First-principles data

## Ag1 Fe1 O8 S2(110) slab [C2/m], top layer O, then S and O
r²SCAN+U results
E_surf: 0.61 J m-2

## PbSe (lead selenide) [Cmcm], (001) surface, top layer half a layer of PbSe, then PbSe
r²SCAN+rVV10 results
E_surf: 0.50 J m-2

## Ca4 Hf1 N4(2-21) slab [P-1], top layer Ca4 Hf1 N4, then Ca4 Hf1 N4
DFT (r2SCAN) results
E_surf: 1.51 J m-2

## 2H-silver indium oxide(21-30) slab, top layer AgO2, then 2 In
DFT (r2SCAN) results
E_surf: 0.99 J m-2

## Nb3 Sc2 Si4(010) slab [Pnma], top layer Si, then Sc
DFT (r2SCAN) results
E_surf: 1.90 J m-2

## Ba2Re6S11 [R-3c], (10-14) surface, ending in S over S, Re and S
DFT (r2SCAN) results
E_surf: 0.47 J m-2

## Se9 Ti2(01-1) slab [P-1], top layer 3 Se, then Se
r²SCAN+rVV10 results
E_surf: 0.15 J m-2

## Cr1 O4 Sc1(100) slab [I41/amd], top layer O, then ScCrO2
DFT (r2SCAN) results
E_surf: 0.60 J m-2

## hexagonal Laves phase MgCo2(10-10) slab, top layer Mg2Co, then 2 Co
DFT (r2SCAN) results
E_surf: 1.55 J m-2

## Al20 Ca1 Cr2(110) slab [Fd-3m], top layer half a layer of CrAl, then 2 Al
DFT (r2SCAN) results
E_surf: 1.16 J m-2

## Ba1 Co2 O8 P2(01-12) slab [R-3], top layer O, then Co
r²SCAN+U results
E_surf: 0.70 J m-2

## alpha-RuP4 [P21/c], (001) surface, ending in half a plane of P over P
DFT (r2SCAN) results
E_surf: 1.52 J m-2

## SiO2 [C2/m], (130) surface, ending in O over Si
DFT (r2SCAN) results
E_surf: 0.85 J m-2
experiment: SiO2 (amorphous): mean surface energy = 0.259 J/m² (296 K, surface in air, HF solution calorimetry)

## Cr1 Cs1 O7 P2(001) slab [P21/c], top layer O, then O and Cs
r²SCAN+U results
E_surf: 0.62 J m-2

## Ba6 Ni5 O15(01-12) slab [R32], top layer O, then Ni
r²SCAN+U results
E_surf: 1.11 J m-2

## La3 Mo1 O6(21-34) slab [R-3], top layer LaO, then LaO and O
r²SCAN+U results
E_surf: 1.01 J m-2

## pyrochlore yttrium hafnate(110) slab [Fd-3m], top layer half a layer of O, then half a layer of YHf, half a layer of O and YHfO3
DFT (r2SCAN) results
E_surf: 1.23 J m-2

## Li3 Mn1 N3 Sr1(0001) slab [R-3], top layer 3 Li, then 3 N
DFT (r2SCAN) results
E_surf: 0.59 J m-2

## Ag2 Ba1 S2 Se2 Sn1(100) slab [C2], top layer Ag, then SeS
r²SCAN+rVV10 results
E_surf: 0.43 J m-2

## Ca1 Ge1 O5 Si1(110) slab [C2/c], top layer O, then Ca
DFT (r2SCAN) results
E_surf: 1.17 J m-2

## Ni5Pt [C2/m], (110) surface, ending in half a plane of Ni over Ni, Ni and Pt
DFT (r2SCAN) results
E_surf: 2.37 J m-2

## 3R-AgRhO2(10-11) slab, top layer half a layer of Ag, then O
DFT (r2SCAN) results
E_surf: 1.55 J m-2

## hcp gold(10-10) slab [P63/mmc], top layer Au, then Au
DFT (r2SCAN) results
E_surf: 0.89 J m-2
experiment: Au (Fm-3m): mean surface energy = 1.41 J/m² (near melting point)

## Sr2 Te4 Zr1(011) slab [Pbam], top layer Te, then Sr
r²SCAN+rVV10 results
E_surf: 0.49 J m-2